- Br-terminated Si(100)-(2×1) (one Br per dimer atom), one impact of a neutral 25 eV Br atom, incident along the normal, aimed at a point 0.1 Å from the highest Si atom, on a line that passes 0.77 Å from Br 2.1 Å above the top and 0.10 Å from Si at the top, slab at 0 K: RPBE on r²SCAN geometries (remark: not checked against measurements; one trajectory, not a mean) lasting ΔE: relaxed slab with Br and whatever it lost, at rest, minus pristine slab and free Br 4.84 eV